First-principles data

HfTaSe4 [P2/m], ultrathin sheet, 1 layer; vdW-DF-cx; D(E) averaged from about 0.2 eV below to about 0.2 eV above E_F 0.378 states/eV per atom